DFT results

r²SCAN predicts that CuMnVS₄ [Imma, no. 74] has a resistivity times mean free path along worst axis of 72.4 ×10⁻¹⁶ Ω m² and a spin polarisation of current of 100 %.

r²SCAN+U predicts that FeHf₂F₁₁ [Ibam, no. 72] has a mean Bader basin volume (Fe) of 7.7 Å³, a mean Bader basin volume (Hf) of 9.7 Å³ and a mean Bader basin volume (F) of 14.1 Å³.

r²SCAN gives CaYAl3O7 [Cmm2] a mean Bader basin volume (Ca) of 12.5 Å³, a mean Bader basin volume (Y) of 13.0 Å³, a mean Bader basin volume (Al) of 3.4 Å³ and a mean Bader basin volume (O) of 16.2 Å³.

r²SCAN gives Ca₂Pt₃CuGa₄ [P4̄m2, no. 115] a colour CIELAB (L*) of 85, a colour CIELAB (a*) of 0.00, a colour CIELAB (b*) of 8 and a colour CIELAB (C*) of 8.

r²SCAN+U gives KFeCr2O7(O2) [P21/m] an electron density of states mass of 1.2 m_e, an effective density of conduction states at 300 K of 3.5e+19 per cm³, a distance to the next conduction band of its spin of 0.03 eV, a distance to the conduction bottom of the other spin of 0.47 eV, a hole mass of 4.4 m_e and a hole density of states mass of 5.1 m_e.

r²SCAN gives Rb₂AuF₆ [C2/m, no. 12] a field gradient Vzz (Rb) of 1.01 ×10²¹ V/m², a field gradient's asymmetry (Rb) of 0.06, a quadrupole coupling size (Rb) of 3.27 MHz and a highest NQR line (Rb) of 1.64 MHz.

r²SCAN predicts that Ag3Ga [Pmmn] has a colour CIELAB (L*) of 85, a colour CIELAB (a*) of 8, a colour CIELAB (b*) of 4 and a colour CIELAB (C*) of 9.

r²SCAN predicts that TlCrS2 [R3m] has a bulk over shear modulus of 2.00, a longitudinal sound speed of 4.08 km/s, a transverse sound speed of 2.23 km/s, a mean sound speed of 2.49 km/s, a Debye temperature of 270 K and a minimum lattice thermal conductivity of 0.63 W/(m K).